Computed values

[DFT-PBEsol] cubic Cu3TiS4 [P-43m, No. 215]: net magnetization = 0.00 μ_B/atom
[DFT-HSE06] hexagonal InGaO3: calculated bandgap = 3.28 eV [observed: InGaO3 (β-Ga2O3 type, C2/m): band gap 3.3 eV (approximate)]
[an optimally tuned hybrid with spin-orbit coupling] MgAlSbTe [Pmn21]: calculated bandgap = 2.48 eV
[r2SCAN+rVV10] monoclinic titanium azide trichloride [Cm, No. 8]: static dielectric constant κ = 16.9
[DFT-r2SCAN] monoclinic TbBiNb2O8 [P2, No. 3]: formation energy from the elements = -2.88 eV atom⁻¹
[DFT-PBEsol] Hf3InB [Pm-3m]: atomic volume = 18.9 A^3/atom
[at 0 K, r2SCAN] monoclinic KNbSiO5 [Cm, No. 8]: max. clamped EO coefficient rij = 15.31 pm/V, maximum clamped electro-optic figure of merit n³r = 96.2 pm/V, largest clamped electro-optic figure of merit n³r/ε with ε along the field = 9.01 pm/V
[DFT-r2SCAN] rhombohedral Na3TmHg2Pb2 [R-3m, No. 166]: formation energy from the elements = -0.32 eV atom⁻¹